Compound, Symmetry, System, Functional, Remark, Result
"thermal-mode ALD of TaSi2, step 1 TaCl5, step 2 SiH3N(CH3)2, on the Si-terminated TaSi2(10-12) growth surface", -, "doses: 10 Pa for 2 s then 100 Pa for 10 s, with 5 s purges", a mean-field microkinetic model on optB88-vdW//rev-vdW-DF2 (worse than guessing on published processes), "this model missed its lab check; some by-products' volatility is assumed; saturation is unsure, as dense layers rebuild the surface; no growth of TaSi2; that may be false, as this functional puts deposition too far uphill", net growth per cycle (GPC) of Si at 200 °C 0.00 atoms/nm²; net growth per cycle (GPC) of Ta at 200 °C 0.00 atoms/nm²
gas-phase dissociative electron attachment e⁻ + ZnEt(OtBu) → Zn(OtBu) + C2H5⁻, -, -, B2GP-PLYP-D3(BJ)//ωB97X-D3(BJ), not checked against measurements, thermodynamic threshold (T = 0 K) 3.25 eV
"atomic Cl adsorbed on hydroxylated monoclinic ZrO2(-111), with 2.3 terminal OH, 2.3 bridging OH and 2.3 H2O per nm²", -, coverage 0.75 per nm², r2SCAN+rVV10, -, "adsorbate charge state from Bader charge analysis (net charge, electron gain negative) -0.47 e; adsorbate-induced shift of the vacuum level 0.22 eV; adsorbate spin magnetic moment from Hirshfeld partitioning (absolute value) 0.36 μB"
metal-ferroelectric-metal stack of (001)-oriented Pca2_1 Hf0.5Zr0.5O2 and Si-terminated CoSi2(001) at zero bias, -, "12 cation planes thick, ordered alloy, fluorite-type CoSi2 strained to fit the film, abrupt single-domain model, polarization counted from cubic fluorite", LDA on r2SCAN+rVV10 geometries, the same calculation in r2SCAN+rVV10 missed its lab check; the electrode is strained by up to 5.1%; includes any change in the interface's bonding, change in electron Schottky barrier height on polarization reversal (P away from minus toward the electrode) 0.00 eV
the gas-phase ion-pair formation e⁻ + SbH2Et → SbHEt⁺ + H⁻ + e⁻, -, -, B2GP-PLYP-D3(BJ)//ωB97X-D3(BJ), not checked against measurements, thermodynamic threshold (T = 0 K) 9.94 eV
parallel bilayer of MgCl2 on H-MoTe2 sliding from AbA BcA to AbA CaB stacking, -, "sites lettered from the bottom, anions in capitals, strained to a common lattice", DFT (LDA), not checked against measurements; the LDA lacks long-range dispersion, interlayer binding energy (in AbA BcA stacking) 7.91 meV/Å²
adsorbed F atom on NiAl(110) with mixed Al–Ni termination, -, "the most weakly bound atom of an adsorbed layer of 10.0 F atoms/nm² (7 per cell), with the others left on the surface, most stable site", rev-vdW-DF2, "metastable, as a structure with a displaced host atom lies lower", largest shift in a host atom's position caused by all fluorine atoms in the cell 1.18 Å; host-lattice strain energy per cell due to all F atoms 4.08 eV
orthorhombic ZrGe2 (zirconium digermanide), No. 63, "r2SCAN structure, axes c < a < b", PBEsol + Boltzmann transport with a constant mean free path, the same calculation in r2SCAN missed its lab check; so anisotropic that a polycrystal's value can lie far from the mean, "normal Hall coefficient at 295 K (low field along a, negative for n-type conduction) -27.8 ×10⁻¹⁰ m³/C; ordinary low-field Hall coefficient R_H for B ∥ b at 295 K (negative for electrons) -4.28 ×10⁻¹⁰ m³/C; ordinary weak-field Hall coefficient at 295 K with the field along the c axis (negative for electron-like carriers) -29.2 ×10⁻¹⁰ m³/C; directionally averaged low-field Hall coefficient R_0 at T = 295 K -20.4 ×10⁻¹⁰ m³/C"
"H-terminated Si(100)-(2×1), one H per dimer atom", -, "etch step (*Ge)2(*SiH)SiH + H(g) → (*Ge)2SiH2 + *SiH• (H• breaking the Si-Si dimer bond; Ge in place of two of the site's Si neighbours), 1.18 nm² cell", r2SCAN+rVV10, -, "reaction ZPE change, ΔZPE_rxn (product minus separated reactants) 0.17 eV"
the gas-phase dissociative electron attachment e⁻ + MgCl(NMe2) → MgCl⁻ + NMe2, -, -, B2GP-PLYP-D3(BJ)//ωB97X-D3(BJ), not checked against measurements, thermodynamic threshold (T = 0 K) 1.35 eV
the aqueous cleavage of the B-N bond of B(OH)2-NHB(NH2)2 (a cluster model of boron nitride) by HF, -, "3 further explicit waters, etchant at 1 mol/L, associative path", PBE0-D3(BJ)/SMD//B3LYP-D4, this method missed its lab check, "complexation free energy at 25 °C (reactant complex minus separated reactants) 6.1 kJ/mol; Gibbs free energy of the first transition state (B-F bond formation) relative to the separated reactants at 25 °C 62.4 kJ/mol; free energy ΔG of the reaction intermediate referenced to infinitely separated reactants (adduct, 25 °C) -8.5 kJ/mol; free energy of the second transition state (B–N bond breaking) relative to the isolated reactants at 25 °C 13.6 kJ/mol; relative Gibbs energy of the post-reaction complex (25 °C, separated reactants as zero) -13.5 kJ/mol"
amorphous Al2O3 surface with an OH density of 7.2 nm⁻², -, "reaction O-H* + Si3H8 → O-SiH(SiH3)2* + H2, 1.11 nm² cell, gas at 10 Pa", transition-state theory on optB88-vdW//r2SCAN+rVV10, not checked against measurements; one patch of a glass that a learned potential made; other bonds change too; the slab has a lower form, activation energy from the local Arrhenius slope for gaseous product desorption at 250 °C 0.04 eV; decadic logarithm of the rate constant for release of the gaseous product from the surface in s⁻¹ at 250 °C 12.9
gas-phase reaction SbCl3(thf) → SbCl3 + THF, -, thf: tetrahydrofuran, ωB97M(2)//PBE0-D3(BJ), not checked against measurements; a ligand is only loosely held, bond strength as the dissociation enthalpy at T = 298 K 42.6 kJ/mol
(2×2) phase of fcc-site O on Ir(111) at 1/4 ML coverage, -, "reacted AlEt3 (split into C4H10Al (on Ir and O) and C2H5 (on O)), coverage 0.98 per nm²", r2SCAN on r2SCAN+rVV10 geometries, other products may be lower, post-adsorption work function φ 4.59 eV
rutile SnO2, P42/mnm, "F on O's site, with the pure elements as reservoirs", DFT-HSE06, not checked against measurements, formation energy with the Fermi level at midgap -1.85 eV; lowest-formation-energy charge state at midgap 1 e; defect formation energy of the +1 charge state for E_F at the valence band edge -3.28 eV
Ca2MgPt2, Immm, "averaged over orientations, single crystal with fully diffuse surfaces", RPBE + a Boltzmann size-effect model, not checked against measurements; its bulk resistivity comes from a calculation that missed its lab check, resistivity of a 5 nm wide square wire at 295 K 41.6 micro-ohm cm; resistivity of a 10 nm wide square wire at 295 K 25.5 micro-ohm cm; resistivity of a 20 nm wide square wire at 295 K 17.3 micro-ohm cm; resistivity of a 50 nm wide square wire at 295 K 12.3 micro-ohm cm
elementary step Al(CH3)Br* + * → AlBr* + CH3* on Mo(111), -, -, optB88-vdW//rev-vdW-DF2, this method puts whole depositions too far uphill, reaction energy with each species adsorbed separately -0.05 eV
amorphous HfO2 surface with an OH density of 6.7 nm⁻², -, "MoCl5 adsorbed, 1.19 nm² cell, gas at 10 Pa", transition-state theory on HSE06-D3(BJ)//r2SCAN+rVV10, not checked against measurements; includes a rearrangement of the surface; one patch of a glass that a learned potential made, "log10(θ) at adsorption-desorption equilibrium for the intact molecule, 250 °C, reactions ignored 0.0"
sinoite (disilicon dinitride oxide), -, "(C_N + C_N) complex, charge +2, C1 symmetry", DFT-r2SCAN, the structure may be metastable in r2SCAN, bond length r(C–C) in the defect center 1.423 Å; total spin magnetic moment 0 μB
CH3CNCH3* on Al-terminated RuAl(100), -, -, rev-vdW-DF2, this method missed its lab check, "reaction energy to form it from the gases CH4, NH3 and H2 2.22 eV"
polar o-ZrO2 with 3.12% of the cations replaced by Zn and 1.56% of the O sites left vacant as compensation, -, "(001) film at 0% biaxial strain, one quasi-random Zr31ZnO63 cell", DFT (LDA), not checked against measurements, "average low-frequency dielectric constant at constant strain 24.7; out-of-plane static relative permittivity of the film, strain-clamped 26.9; mean high-frequency relative permittivity 5.45; static k value along the long a-axis at fixed strain 21.0; low-frequency dielectric constant along [010], clamped cell 26.4; clamped static relative permittivity along the polar axis c 26.9"
hexagonal GaN (gallium nitride), No. 186, "wurtzite structure, in tension along [2-1-10], other stresses relaxed", DFT-r2SCAN, -, ε_trans along [0001] at ε_axial = +15% -2.6 %; ε_trans along [0001] at ε_axial = +17.5% -3.1 %; ε_trans along [0001] at ε_axial = +20% -3.6 %; ε_trans along [0001] at ε_axial = +22.5% -4.1 %; ε_trans along [0001] at ε_axial = +25% -4.6 %; ε_trans along [0001] at ε_axial = +26.4% -5.0 %
O vacancy adjacent to the Si(001)/SiO2 interface in model 2, -, "0.3 Å into the amorphous SiO2 from interface 1, total charge +1, reaction: among the atoms of Si-H-Si, a step that breaks Si-H and forms Si-Si and O-H", HISS, one path at one site in one model; not checked against measurements, E_FS − E_IS 1.06 eV
clean NiSi(010) slab (Miller indices referred to the Pnma cell with b shortest), -, "F atom (in F5Mo; bonded to Mo, and to Ni of the surface) of reacted MoF6 (split into F4Mo (on Ni and Si) and 2 × F (on Si)), coverage 0.89 per nm²", r2SCAN ΔSCF on r2SCAN+rVV10 geometries, "its lab check passed, but had no case like this; the thin slab distorts; the surface is metastable, as it has a lower form; other products may be lower", BE(F 1s) relative to the Fermi edge with single-line experimental calibration 683.94 eV